DFT results

Compound, Symmetry, System, Functional, Result
(010) Cs2PdS2 surface, "Immm, orthorhombic", 11.0 Å film, HSE12s, ionization potential (IP) 4.4 eV
BaSr2S3, "Immm, orthorhombic", "Lu-on-Sr substitution (Lu_Sr), 1 in 10", DFT (PBEsol), substitution energy 0.8 eV
YScGe4, "P2/c, monoclinic", -, r2SCAN meta-GGA, V/N 21 Å³ per atom
Co4Pt5Ni, "P4/mmm, tetragonal", -, PBEsol+DMFT, maximum dynamically screened moment of a d shell in the paramagnetic state 1.437 μB; largest instantaneous d-electron local moment 1.867 μB; quasiparticle mass renormalisation 3.009